Calculated properties

| formula | symmetry | theory | result | observed |
|---|---|---|---|---|
| TlAsClF₃ | P1̄, no. 2 | r2SCAN shifted to the HSE06 gap | long-wavelength refractive index 1.80; electronic dielectric constant 3.22; refractive index at a wavelength of 589 nm 1.84; Δn (long-wavelength limit) 0.095; Δn at 589 nm 0.109; Abbe value 27 | - |
| Na₂LiBe₂H₇ | P4̄2₁m, no. 113 | r2SCAN shifted to the HSE06 gap | long-wavelength refractive index 1.64; electronic dielectric constant 2.69; refractive index at a wavelength of 589 nm 1.67; Δn (long-wavelength limit) 0.020; Δn at 589 nm 0.022; Abbe value 30 | - |
| C₁₂H₂₄Cl₄CuN₆O₈S₂ | P1̄, no. 2 | r2SCAN+rVV10 shifted to the HSE06 gap | long-wavelength refractive index 1.72; electronic dielectric constant 2.95; refractive index at a wavelength of 589 nm 1.75; Δn (long-wavelength limit) 0.278; Δn at 589 nm 0.310; Abbe value 31 | - |
| C₁₆H₆CoN₁₀ | P2₁/c, no. 14 | r2SCAN+rVV10 shifted to the HSE06 gap | long-wavelength refractive index 1.72; electronic dielectric constant 2.96; refractive index at a wavelength of 589 nm 1.76; Δn (long-wavelength limit) 0.252; Δn at 589 nm 0.279; Abbe value 26 | - |
| Ba₃Sr₉Al₄O₁₆F₄ | P422, no. 89 | r2SCAN shifted to the HSE06 gap | long-wavelength refractive index 1.77; electronic dielectric constant 3.15; refractive index at a wavelength of 589 nm 1.80; Δn (long-wavelength limit) 0.015; Δn at 589 nm 0.017; Abbe value 52 | - |
| K2MnU3O12 | R-3m | r2SCAN+U shifted to the HSE06 gap | long-wavelength refractive index 2.10; electronic dielectric constant 4.40; refractive index at a wavelength of 589 nm 2.21; Δn (long-wavelength limit) 0.074; Δn at 589 nm 0.086; Abbe value 12 | - |
| NH₄I | P4/nmm, no. 129 | r2SCAN+rVV10 shifted to the HSE06 gap | long-wavelength refractive index 1.84; electronic dielectric constant 3.40; refractive index at a wavelength of 589 nm 1.89; Δn (long-wavelength limit) 0.015; Δn at 589 nm 0.016; Abbe value 28 | NH4I (cubic, Fm-3m): refractive index = 1.6938 (single crystal, at 656 nm) |
| SrYb₂SbBr₃ | P4/mmm, no. 123 | r2SCAN+rVV10 shifted to the HSE06 gap | long-wavelength refractive index 2.41; electronic dielectric constant 5.82; refractive index at a wavelength of 589 nm 2.40; Δn (long-wavelength limit) 0.230; Δn at 589 nm 0.064; direct-transition absorption onset at α = 1 × 10⁴ cm⁻¹ 1.72 eV | - |
| Sc(NH₃)₂Cl₃ | P1̄, no. 2 | r2SCAN+rVV10 shifted to the HSE06 gap | long-wavelength refractive index 1.71; electronic dielectric constant 2.91; refractive index at a wavelength of 589 nm 1.73; Δn (long-wavelength limit) 0.021; Δn at 589 nm 0.023; Abbe value 37 | - |
| C18H12Cl4 | P21/c | r2SCAN+rVV10 shifted to the HSE06 gap | long-wavelength refractive index 2.19; electronic dielectric constant 4.80; refractive index at a wavelength of 589 nm 2.98; Δn (long-wavelength limit) 1.101; Δn at 589 nm 2.422; direct-transition absorption onset at α = 1 × 10⁴ cm⁻¹ 2.29 eV | - |
| Ca₂GeTe₄ | Pnma, no. 62 | r2SCAN+rVV10 shifted to the HSE06 gap | long-wavelength refractive index 2.58; electronic dielectric constant 6.63; refractive index at a wavelength of 589 nm 3.17; Δn (long-wavelength limit) 0.162; Δn at 589 nm 0.335; direct-transition absorption onset at α = 1 × 10⁴ cm⁻¹ 2.06 eV | - |
| BiMgCoO5 | P21/c | r2SCAN+U shifted to the HSE06 gap | long-wavelength refractive index 2.16; electronic dielectric constant 4.65; refractive index at a wavelength of 589 nm 2.33; Δn (long-wavelength limit) 0.254; Δn at 589 nm 0.326; direct-transition absorption onset at α = 1 × 10⁴ cm⁻¹ 2.58 eV | - |
| OsOF5 | Pnma | r2SCAN+rVV10 shifted to the HSE06 gap | long-wavelength refractive index 1.89; electronic dielectric constant 3.56; refractive index at a wavelength of 589 nm 1.96; Δn (long-wavelength limit) 0.173; Δn at 589 nm 0.187; Abbe value 14 | - |
| ordered BBr₀.₅Cl₂.₅ | Pm, no. 6 | r2SCAN+rVV10 shifted to the HSE06 gap | long-wavelength refractive index 1.68; electronic dielectric constant 2.84; refractive index at a wavelength of 589 nm 1.71; Δn (long-wavelength limit) 0.210; Δn at 589 nm 0.228; Abbe value 41 | - |
| BaPb₂GeCl₈ | P2/m, no. 10 | r2SCAN shifted to the HSE06 gap + spin-orbit coupling | long-wavelength refractive index 2.07; electronic dielectric constant 4.29; refractive index at a wavelength of 589 nm 2.15; Δn (long-wavelength limit) 0.047; Δn at 589 nm 0.051; Abbe value 18 | - |
| LiLaBiH | P4/nmm | r2SCAN shifted to the HSE06 gap | long-wavelength refractive index 3.91; electronic dielectric constant 15.3; refractive index at a wavelength of 589 nm 4.20; Δn (long-wavelength limit) 0.141; Δn at 589 nm 0.279; direct-transition absorption onset at α = 1 × 10⁴ cm⁻¹ 1.06 eV | - |